According to r²SCAN, ZnPt₅Sc₄ (P4/mmm, #123) has an elastic constant (C11) of 190 GPa, an elastic constant (C12) of 139 GPa, an elastic constant (C13) of 134 GPa, an elastic constant (C33) of 205 GPa, an elastic constant (C44) of 56.5 GPa and an elastic constant (C66) of 66.6 GPa.
At the r2SCAN+rVV10 level, C6H12N2O5S (P-1) shows an elastic constant (C24) of 0.3 GPa, an elastic constant (C25) of 3.7 GPa, an elastic constant (C26) of -5.9 GPa, an elastic constant (C34) of 9.7 GPa, an elastic constant (C35) of -1.5 GPa and an elastic constant (C36) of 1.4 GPa.
According to r²SCAN, InRu₂Zr₃ (P4/mmm, #123) has an elastic constant (C11) of 282 GPa, an elastic constant (C12) of 65.2 GPa, an elastic constant (C13) of 107 GPa, an elastic constant (C33) of 148 GPa, an elastic constant (C44) of 68.3 GPa and an elastic constant (C66) of 60.0 GPa.
At the r²SCAN level, CuPdCa₃ (P2₁/m, #11) shows an elastic constant (C46) of -0.1 GPa.
At the r²SCAN level, SrN₆ (Fddd, #70) shows an elastic constant (C44) of 18.2 GPa, an elastic constant (C55) of 13.1 GPa and an elastic constant (C66) of 30.9 GPa.
According to r²SCAN, AlCuCa (Pnma, #62) has an elastic constant (C11) of 105 GPa, an elastic constant (C12) of 29.5 GPa, an elastic constant (C13) of 47.5 GPa, an elastic constant (C22) of 119 GPa, an elastic constant (C23) of 48.2 GPa and an elastic constant (C33) of 81.3 GPa.
At the r²SCAN level, ScZn₂AsO₆ (C2/c, #15) shows an elastic constant (C44) of 96.5 GPa, an elastic constant (C55) of 56.2 GPa, an elastic constant (C66) of 23.1 GPa, an elastic constant (C15) of -0.7 GPa, an elastic constant (C25) of 16.7 GPa and an elastic constant (C35) of -26.0 GPa.
According to r²SCAN, Au₃PdCa₂ (Pmm2, #25) has an elastic constant (C44) of 10.4 GPa, an elastic constant (C55) of 18.3 GPa and an elastic constant (C66) of 20.9 GPa.
According to r²SCAN, Sn₈CoCa₂ (P4/mmm, #123) has an elastic constant (C11) of 78.2 GPa, an elastic constant (C12) of 43.4 GPa, an elastic constant (C13) of 35.0 GPa, an elastic constant (C33) of 86.2 GPa, an elastic constant (C44) of 24.1 GPa and an elastic constant (C66) of 38.2 GPa.
According to r²SCAN, TaCaO₂N (I4/mcm, #140) has an elastic constant (C11) of 312 GPa, an elastic constant (C12) of 125 GPa, an elastic constant (C13) of 111 GPa, an elastic constant (C33) of 528 GPa, an elastic constant (C44) of 126 GPa and an elastic constant (C66) of 151 GPa.
According to r²SCAN, GaPt₂Ca₂Ge₃ (Cm, #8) has an elastic constant (C44) of 67.8 GPa, an elastic constant (C55) of 31.1 GPa, an elastic constant (C66) of 37.5 GPa, an elastic constant (C15) of 0.9 GPa, an elastic constant (C25) of 1.2 GPa and an elastic constant (C35) of 1.8 GPa.
According to r²SCAN, Nb₂CaO₆ (C2/m, #12) has an elastic constant (C46) of 12.9 GPa.
At the r²SCAN level, Co₂TbSi₂ (I4/mmm, #139) shows an elastic constant (C11) of 287 GPa, an elastic constant (C12) of 101 GPa, an elastic constant (C13) of 101 GPa, an elastic constant (C33) of 245 GPa, an elastic constant (C44) of 125 GPa and an elastic constant (C66) of 133 GPa.
According to r²SCAN, Ca2MgRh2 (Immm) has an elastic constant (C11) of 106 GPa, an elastic constant (C12) of 68.6 GPa, an elastic constant (C13) of 40.9 GPa, an elastic constant (C22) of 132 GPa, an elastic constant (C23) of 37.3 GPa and an elastic constant (C33) of 95.4 GPa.
At the r2SCAN+rVV10 level, C12H13O9Rb (P-1) shows an elastic constant (C44) of 10.2 GPa, an elastic constant (C55) of 13.8 GPa, an elastic constant (C66) of 15.2 GPa, an elastic constant (C14) of 2.1 GPa, an elastic constant (C15) of -3.2 GPa and an elastic constant (C16) of -8.8 GPa.
At the r2SCAN+U level, MgMo₂O₁₀P₂ (P1, #1) shows an elastic constant (C44) of 67.1 GPa, an elastic constant (C55) of 57.0 GPa, an elastic constant (C66) of 38.6 GPa, an elastic constant (C14) of 23.3 GPa, an elastic constant (C15) of -0.4 GPa and an elastic constant (C16) of -8.2 GPa.
At the r2SCAN+U level, Sc₂MnMgO₆ (R3̄, #148) shows an elastic constant (C15) of -10.2 GPa.
At the r2SCAN+rVV10 level, C7H11MnN5O7 (P-1) shows an elastic constant (C11) of 30.3 GPa, an elastic constant (C12) of 19.5 GPa, an elastic constant (C13) of 18.5 GPa, an elastic constant (C22) of 57.4 GPa, an elastic constant (C23) of 19.5 GPa and an elastic constant (C33) of 34.7 GPa.
At the r2SCAN+U level, FeV(PO4)2 (P21/m) shows an elastic constant (C46) of -5.9 GPa.
At the r²SCAN level, SrCu₂B₂O₆ (I4/mcm, #140) shows an elastic constant (C11) of 297 GPa, an elastic constant (C12) of 137 GPa, an elastic constant (C13) of 22.2 GPa, an elastic constant (C33) of 67.0 GPa, an elastic constant (C44) of 5.6 GPa and an elastic constant (C66) of 98.0 GPa.
According to r²SCAN, ScAg₂YS₄ (P2/m, #10) (remark: elastically unstable) has an elastic constant (C46) of -1.0 GPa.
According to r²SCAN, double perovskite ReInSr₂O₆ has an elastic constant (C11) of 239 GPa, an elastic constant (C12) of 137 GPa, an elastic constant (C13) of 118 GPa, an elastic constant (C22) of 237 GPa, an elastic constant (C23) of 104 GPa and an elastic constant (C33) of 266 GPa.
At the r2SCAN+U level, V₃P₂O₈ (P2₁/c, #14) shows an elastic constant (C11) of 196 GPa, an elastic constant (C12) of 84.1 GPa, an elastic constant (C13) of 83.1 GPa, an elastic constant (C22) of 98.5 GPa, an elastic constant (C23) of 26.4 GPa and an elastic constant (C33) of 81.0 GPa.
At the r2SCAN+U level, VY₃O₆ (R3̄, #148) shows an elastic constant (C15) of 33.8 GPa.